Rb2KPdF6 in I4/m was studied in vdW-DF3-opt1, where its DOS near EF (about ±0.4 eV) equals 0.314 states/eV per atom.
Within HSE06+D3, Br3F in Cmc21 (at 2 GPa) is found to have a maximum first-shell F–neighbour separation r_max of 1.865 Å and a relative volume variation of -18.56 %.
cubic Sr2AlAsO6 in Fm-3m (+1% uniaxial strain along [111]) was studied in TASK, where its calculated band gap Eg equals 3.00 eV.
Within r²SCAN+D3(BJ), Sb4Te4SeS in P2/m is found to have a lowest optical phonon frequency at Γ (imaginary shown as negative) of 42.15 cm^-1.